1. dried amorphous SiO2 surface exposing strained Si sites (free OH density 1.4 nm⁻²), reaction [C6H6N]* + Ru(tmm)(CO)3 → [C6H6N]Ru(tmm)(CO)2* + CO (Ru(tmm)(CO)3 = tricarbonyl(trimethylenemethane)ruthenium) at a full inhibitor layer of aniline (bound by aniline → C6H6N* + H*; 1.4 per nm²), 1.45 nm² cell, gas at 10 Pa: transition-state theory on optB88-vdW//r2SCAN+rVV10 (remark: not checked against measurements; an unconfirmed saddle; one patch of a glass that a learned potential made; the slab has a lower form; with estimated vibrations) log10 of the rate constant of the reaction from the adsorbed state in s⁻¹ (250 °C) -4.4
2. clean Ru(0001), reaction RuCpEt(CO)2 → Ru(C5H5)Et(CO)* + CO* (RuCpEt(CO)2 = dicarbonyl(cyclopentadienyl)(ethyl)ruthenium) at a full inhibitor layer of butanethiol (bound by BuSH → C4H9S* + ½ H2; 5.7 per nm²), less one molecule per cell,, 1.57 nm² cell, gas at 10 Pa: transition-state theory on rev-vdW-DF2//r2SCAN+rVV10 (remark: not checked against measurements; from a constrained structure, not a true saddle; the inhibitors move aside, over an unknown barrier; the top may be a constrained point on the way into the layer; with estimated vibrations) log10 of the rate constant of the reaction from the adsorbed state in s⁻¹ (250 °C) -3.5
3. amorphous Al2O3 with 7.2 OH per 100 Å² of surface, reaction O-[C3H9Si]* + MoOCl4 → O-MoOCl3* + [C3H9Si]Cl at a full inhibitor layer of (dimethylamino)trimethylsilane (bound by SiMe3(NMe2) + H* → SiC3H9* + C2H7N; 2.7 per nm²), less one molecule per cell,, 1.11 nm² cell, gas at 10 Pa: transition-state theory on HSE06-D3(BJ)//r2SCAN+rVV10 (remark: not checked against measurements; one patch of a glass that a learned potential made; the slab has a lower form; with estimated vibrations) log10 of the rate constant of the reaction from the adsorbed state in s⁻¹ (400 °C) 4.4
4. clean Cu(111), reaction Si2Cl6 → Si2Cl5* + Cl* at a full inhibitor layer of butanethiol (bound by BuSH → C4H9S* + ½ H2; 6.1 per nm²), 1.48 nm² cell, gas at 10 Pa: transition-state theory on optB88-vdW//r2SCAN+rVV10 (remark: not checked against measurements; a surface atom is drawn up, over an unknown barrier; from a constrained structure, not a true saddle; its electronic state is in doubt; with estimated vibrations) log10 of the rate constant of the reaction from the adsorbed state in s⁻¹ (400 °C) -22.4
5. Cu2O(100) with 5.6 bridging OH per nm² (a model of copper's native oxide), reaction O-H* + Ru(EtCp)(NC4H4) → O-Ru(NC4H4)* + EtCpH (Ru(EtCp)(NC4H4) = (ethylcyclopentadienyl)(pyrrolyl)ruthenium), 1.43 nm² cell, gas at 10 Pa: transition-state theory on optB88-vdW//r2SCAN+rVV10 (remark: r2SCAN+rVV10 missed its lab check on sticking probabilities; a lower path may exist; with estimated vibrations) log10 of the rate constant of the reaction from the adsorbed state in s⁻¹ (250 °C) -5.9
6. amorphous HfO2 with 6.7 OH per 100 Å² of surface, reaction Hf(NMe2)4 → Hf(NMe2)3* + NMe2* (Hf(NMe2)4 = tetrakis(dimethylamido)hafnium), 1.19 nm² cell, gas at 10 Pa: transition-state theory on ωB97M-V//r2SCAN+rVV10 (remark: r2SCAN+rVV10 missed its lab check on sticking probabilities; includes a rearrangement of the surface; one patch of a glass that a learned potential made; with estimated vibrations) log10 of the rate constant of the reaction from the adsorbed state in s⁻¹ (250 °C) 11.3
7. TiN(100) (clean surface), reaction Ru(EtCp)(dmpd) → Ru(EtCp)* + dmpd* (Ru(EtCp)(dmpd) = (2,4-dimethylpentadienyl)(ethylcyclopentadienyl)ruthenium) at a full inhibitor layer of pyridine (bound by pyridine → C5H4N* + ½ H2; 4.5 per nm²), 1.78 nm² cell, gas at 10 Pa: transition-state theory on rev-vdW-DF2//r2SCAN+rVV10 (remark: not checked against measurements; from a constrained structure, not a true saddle; its electronic state is in doubt; with estimated vibrations) log10 of the rate constant of the reaction from the adsorbed state in s⁻¹ (250 °C) -74.7
8. clean W(110), reaction [C4H7O]* + Mo(PhEt)2 → [C4H7O]Mo(PhEt)* + PhEt (Mo(PhEt)2 = bis(ethylbenzene)molybdenum) at a full inhibitor layer of butanal (bound by butanal → C4H7O* + ½ H2; 4.0 per nm²), 1.48 nm² cell, gas at 10 Pa: transition-state theory on optB88-vdW//r2SCAN+rVV10 (remark: not checked against measurements; a structure isn't fully relaxed; from a constrained structure, not a true saddle; with estimated vibrations) log10 of the rate constant of the reaction from the adsorbed state in s⁻¹ (250 °C) -5.8